{"formula": "amorphous form of Ga₂O₃", "case": "Ga atom (neighbours O at 1.89, 1.93, 1.96, 1.96 and 2.00 Å; nearest metal Ga at 2.89 Å; 5.22 Å from the defect) at an O vacancy holding two H (charge +1; as one H on metal and a hydroxyl; the missing O was bonded to 3 Ga; nearest metals Ga at 2.0 Å, Ga at 2.2 Å, Ga at 2.6 Å, Ga at 2.7 Å and Ga at 2.9 Å)", "xc": "r²SCAN", "remark": "not checked against measurements; a learned potential made the glass; this method's Ga and In couplings were 30 to 70% too small in two measured radicals; the isotropic part lacks core polarization; this form is never the stable one in HSE06", "⁶⁹Ga Fermi-contact hyperfine constant [MHz]": 86.1, "⁶⁹Ga hyperfine tensor principal component with the smallest absolute value [MHz]": 82.5, "principal ⁶⁹Ga hyperfine coupling constant of intermediate magnitude [MHz]": 82.6, "⁶⁹Ga hyperfine principal value (largest in magnitude) [MHz]": 93.3}
{"formula": "amorphous form of InGaZnO₄", "case": "Ga atom (neighbours O at 1.82, 1.86 and 1.89 Å; nearest metal Ga at 3.19 Å; 1.73 Å from the defect) with the most spin in its sphere at an O vacancy (charge +1; the missing O was bonded to 1 In, 1 Ga and 1 Zn; nearest metals Ga at 1.7 Å, Zn at 2.1 Å, In at 2.4 Å, Zn at 3.0 Å and Ga at 3.5 Å)", "xc": "LAK on r2SCAN geometries", "remark": "not checked against measurements; a learned potential made the glass; the isotropic part lacks core polarization; this form is never the stable one in HSE06", "⁶⁹Ga Fermi-contact hyperfine constant [MHz]": 2194, "⁶⁹Ga hyperfine tensor principal component with the smallest absolute value [MHz]": 2116, "principal ⁶⁹Ga hyperfine coupling constant of intermediate magnitude [MHz]": 2117, "⁶⁹Ga hyperfine principal value (largest in magnitude) [MHz]": 2348}